{"compound": "Na/Nb co-doped CaTiO3 perovskite (4 Na replacing Ca and 4 Nb replacing Ti per 8 f.u.)", "system": "single SQS, zero stress, space group P1, pseudocubic axes with a ≤ b ≤ c", "method": "PBEsol on r2SCAN+rVV10 geometries", "remark": "this method missed its lab check", "ion-clamped dielectric constant in the a direction": 5.98, "b-axis optical permittivity": 5.88, "cc component of the high-frequency dielectric tensor ε_∞": 5.80}
{"compound": "amorphous mixed oxide of indium, gallium and zinc in the atomic proportions 2:1:1", "system": "O atom (bonded to 2 In and 2 Zn; 2.81 Å from the defect) at interstitial H (charge +1; as a hydroxyl; nearest metals Zn at 2.5 Å, In at 2.6 Å, Zn at 2.7 Å, Ga at 2.9 Å and Zn at 2.9 Å)", "method": "r2SCAN meta-GGA", "remark": "such values missed their lab check; a learned potential made the glass; includes a lasting rearrangement of the glass", "electric quadrupole coupling constant C_Q of the O-17 nucleus [MHz]": 2.91, "EFG asymmetry parameter η": 0.81}
{"compound": "otherwise bare GaSb(110)", "system": "reaction AsH2* → AsH* + H* (decomposition of an adsorbed fragment; the group's H moves to a surface Sb atom that is three or more bonds from its site, and its As atom bonds to a surface Ga atom that is two bonds from its site) at two bonded surface atoms (Ga-AsH2 and Sb-H), 1.58 nm² simulation cell", "method": "r2SCAN+rVV10", "remark": "the surface rearranged as it relaxed", "R(H-Sb) in the transition-state geometry, new bond [Å]": 1.82, "R(As-Ga) in the transition-state geometry, new bond [Å]": 2.40, "d(As–H) at the TS (bond cleaved) [Å]": 2.13, "lower limit of the transition-state imaginary frequency [cm⁻¹]": 429}
{"compound": "uncovered (100) face of copper", "system": "N atom (in C2H6N; bonded to 2 C, and to 2 Cu of the surface) of the adsorbed product of the step Ti(NMe2)4 → Ti(NMe2)3* + NMe2*, surface coverage 0.99 nm⁻²", "method": "PBEsol ΔSCF on r2SCAN+rVV10 geometries", "remark": "its lab check passed, but had no case like this; the product may have lower forms", "N 1s binding energy (referenced to the Fermi level, calibrated to one measured line) [eV]": 398.02}
{"compound": "AlV2C", "space_group": "P6_3/mmc, no. 194", "system": "MAX phase, relaxed shear along [1-100] on (0001)", "method": "r2SCAN meta-GGA", "strain normal to the shear plane at 13.1% shear strain [%]": 1.8, "strain normal to the shear plane at 14% shear strain [%]": 2.0}
{"compound": "Ge vacancy near the SiO2/Ge(001) interface", "system": "Ge side of interface 1, 7.7 Å in, site bound to 4 Ge", "method": "HSE06 hybrid DFT", "remark": "one site in one model; not converged with the cell's size; this method missed its lab check", "E − E_v of Ge for the vertical -1 → -2 transition [eV]": 0.31, "energy gained by relaxing the defect in charge state -2 from the geometry of charge state -1 [eV]": 0.18, "E − E_v of Ge for the vertical -2 → -1 transition [eV]": 0.01, "energy gained by relaxing the defect in charge state -1 from the geometry of charge state -2 [eV]": 0.13, "ΔQ (-1/-2) [amu^½ Å]": 3.9}
{"compound": "amorphous HfO2 with 6.7 OH per nm²", "system": "surface Hf atom (bonded to 5 O, and to O of the adsorbate; 2.9 Å below the adsorbate-free surface's top heavy atom) beside intact adsorbed Ti(OMe)4, coverage 0.84 per nm²", "method": "HSE06 ΔSCF on r2SCAN+rVV10 geometries", "remark": "its lab check passed, but had no case like this; one small patch, and a learned potential made the glass; a bond of the surface opens; less sure for a transition metal in a compound", "XPS chemical shift of Hf 4f7/2 from the substrate component [eV]": 0.34}
{"compound": "the reaction Si2Cl6* → 2 SiCl3* on Si-terminated Mo3Si(110) precovered with 3.0 CO per nm²", "system": "1.35 nm² cell", "method": "rev-vdW-DF2", "remark": "this method missed its lab check on clean surfaces' barriers; DFT didn't follow the whole path", "barrier height from the adsorbed reactant to the transition state [eV]": 0.53}
{"compound": "quartz (SiO2)", "space_group": "P3_221, no. 154", "system": "complex of an aluminum atom occupying a silicon lattice site and a magnesium atom occupying a silicon lattice site, lowest-energy structure taken separately for each charge", "method": "HSE06 hybrid DFT", "remark": "the pair may not be bound; the supercell may bias an open shell's anisotropy; not checked against measurements", "sensitivity of the defect formation energy to biaxial tensile strain in the (001) plane, charge state -2, electron chemical potential at the VBM [meV/%]": -119, "minimum ∂E_form/∂ε over orientations, uniaxial tension along [100] with lateral relaxation, charge state -2, Fermi level at E_v [meV/%]": -80, "maximum strain derivative of the defect formation energy over orientations, uniaxial tension along [100], charge state -2, Fermi level at the VBM [meV/%]": -31}
{"compound": "reaction Pt(CH3)2(CO)2* → Pt(CH3)(CO)2* + CH3* on Si-terminated PtSi(011) (axes b < a < c) precovered with 3.8 N(CH3)2 per nm²", "system": "periodic surface cell of 1.58 square nanometres", "method": "r2SCAN+rVV10//rev-vdW-DF2", "remark": "the same calculation in rev-vdW-DF2 missed its lab check on clean surfaces' barriers", "barrier height from the adsorbed reactant to the transition state [eV]": 0.48, "E_a,app (from the gas-phase reactant) [eV]": -0.71, "transition-state energy relative to that on the clean surface, both referenced to the gas phase [eV]": 0.67}
{"compound": "pristine α-Al2O3(0001)", "system": "band of the symmetric C-H stretch of CH3 bonded to N (2 modes per cell) at the reacting site after the step SiMe2(NMe2)2 → SiMe2(NMe2)* + NMe2*, slab model with a cell area of 1.4 nm²", "method": "r2SCAN+rVV10", "remark": "other bonds also changed, which the equation doesn't show; the product may have lower forms", "mean bond distance of the stretching bonds [Å]": 1.094, "Cartesian IFC between the bonded atoms in the bond direction [eV/Å²]": 29.7}
{"compound": "InP", "system": "complex of a nitrogen atom occupying a phosphorus lattice site and an oxygen atom occupying a phosphorus lattice site, charge -1, atom: N with 4 In at 2.20 to 2.34 Å, part of the defect", "method": "HSE06 ΔSCF on r2SCAN geometries", "remark": "such values missed their lab check; one k-point can split like atoms by about 0.3 eV", "N 1s binding energy minus that of nitrogen substituting for phosphorus in charge state 0 [eV]": -0.77}
{"compound": "wurtzite GaN alloyed with Sr and Hf at 8.33% and 8.33% of the cation sites, respectively", "system": "cell relaxed to zero stress, single Ga40Sr4Hf4N48 SQS, lowest-energy polarization inversion path found with no imposed uniformity, 48 f.u.", "method": "DFT-LDA", "remark": "not checked against measurements", "activation barrier for ferroelectric switching [meV per formula unit]": 86.2}
{"compound": "bare Co(0001)", "system": "ordered monolayer of the phosphonic acid C10H6F17O3P (R-PO(OH)2 → RPO3H* + ½ H2, R = 1H,1H,2H,2H-perfluorodecyl), 3.17 molecules per nm², 1 per cell", "method": "r2SCAN+rVV10 on rev-vdW-DF2 geometries", "remark": "this kind of calculation missed its lab check; such changes were mostly too negative", "WF shift vs. uncoated substrate [eV]": -0.05}
{"compound": "F-covered Au(100) at a coverage of 5.9 F atoms/nm², starting from the clean surface", "system": "reaction F(g) → F(surface), in-plane supercell area: 1.34 nm2", "method": "rev-vdW-DF2//r2SCAN+rVV10", "remark": "r2SCAN+rVV10 missed its lab check", "average reaction energy from zero to this coverage [eV]": -3.04}
{"compound": "diffusion of the interstitial B along the Σ11 (113)[1-10] symmetric tilt grain boundary in fluorite CoSi2", "method": "RPBE", "remark": "not checked against measurements; the defect's lowest form includes an antisite, and might come apart; some host atoms leave their sites in the lowest form", "ΔE_seg (reference: same defect in bulk CoSi2, negative = segregation favored) [eV]": -0.15}